DFT results

Ta2MoWSi2C6 (space group Cm), under biaxial strain of +2.4% in the (001) plane, other dimensions fixed | DFT-PBEsol | theoretical band gap E_g 0.00 eV